Simulation summary

a Ga dangling bond (backed by two As and one O) with added SH near the interface of Al2O3 on cation-terminated In0.5Ga0.5As(001), 0.3 Å into the In0.5Ga0.5As from interface 2, the lower cation-terminated (001) face of In0.5Ga0.5As against Al2O3 by TASK (remark: one site in one model; shallow levels aren't counted; a lower structure may be missing; the passivant also bonds to other atoms) => stable charge state q for E$_F$ anywhere in the In$_{0.5}$Ga$_{0.5}$As band gap 0.00 e